Computed values

compound	theory	d(C–C) at the saddle point for the bond being cleaved [Å]	magnitude of the TS imaginary frequency with the slab atoms held fixed [cm^-1]	net adsorbate charge at the transition state from Bader analysis [e]	ZPE(TS) − ZPE(reactant state) [eV]
CH3C(C)CO* dissociation into CH3CC* and CO* on Ru(0001)	rev-vdW-DF2	2.00	455	-1.00	-0.08